Within LDA (VWN), fluorite-type PtSn2 (Fm-3m) is found to have a calculated energy band gap of 0.00 eV.
Within LDA, TaZrC (P3m1) is found to have an E_f of -0.60 eV/atom.
Within r²SCAN, V₆ZnSb (Pm-3, cubic) is found to have a D_calc of 7.241 g/cc, an average nearest-neighbor distance ⟨d_NN⟩ of 2.443 angstrom, a cell parameter a of 4.835 angstrom and a Zn-site bond length averaged over the 12 nearest neighbours of 2.689 angstrom.
HfTiAg (P4/nmm, tetragonal) was studied in HSE06, where its bulk modulus K equals 117 GPa.
Within LDA, Pb₃ZnSe₂Te₂ (Amm2, orthorhombic) (remark: doubtful) is found to have an electron band mass of 0.21 m₀.
Within Stillinger-Weber (force field), Hg₄STe₂Se (Cm, monoclinic) is found to have a Hill shear modulus of 15.33 GPa, a Young's modulus E in the Hill approximation of 41.61 GPa, a largest normal-mode wavenumber at the simulation cell's Brillouin-zone center of 325.3 cm⁻¹, a formation energy referenced to the Cm phases of Hg₄SSe₃ and Hg₄STe₃ of 3.667 meV per atom, a VRH Poisson's ratio of 0.357 and a longitudinal sound velocity v_l (polycrystalline) of 2.916 km/s.
NbRuNiAl (I-4m2, tetragonal) (at 4 GPa) was studied in r²SCAN, where its lowest optical-branch frequency at the BZ center (negative for an imaginary mode) equals 155.3 cm⁻¹.
Within BEEF-vdW, ZrPt₂Ag (I4/mmm, tetragonal) (remark: doubtful: it includes the strain energy of another functional's geometry) is found to have an E_f of -0.70 eV/atom.
Within PET-MAD-S 1.6 (machine-learned potential), La₂GaSi₂ (Immm, orthorhombic) is found to have an E_f of -0.70 eV/atom.
MnHfBr₆ (R-3, rhombohedral) was studied in LDA (remark: doubtful: it includes the strain energy of another functional's geometry), where its E_f equals -1.32 eV/atom.
InBN₂ (P-4m2, tetragonal) (+0.75% biaxial strain in the (110) plane) was studied in PBEsol (remark: without LO-TO splitting), where its highest optical phonon frequency at Γ equals 876 cm⁻¹.
Within PBEsol, La2RhSe (P4/mmm) is found to have an E_f of -1.22 eV/atom.
Within PBEsol, BaLa₂TiO₆ (R3, rhombohedral) is found to have an E_f of -3.19 eV/atom.
In₄AlP₄As (Imm2, orthorhombic) (+1.5% biaxial strain in the (010) plane) was studied in r²SCANh, where its atomic volume equals 25.5 Å^3/atom.
Within SCAN, Zr₂Ru (I4/mmm, tetragonal) is found to have an electronic density of states near the Fermi level (within about 0.2 eV) of 0.925 states/eV per atom and a Fermi velocity averaged over the Fermi surface of 3.527 10⁵ m/s.
Within PET-OMAD-S (machine-learned potential), ZnSnSb2 (I-42d) (remark: without LO-TO splitting) is found to have a highest optical phonon frequency at Γ of 203 cm⁻¹.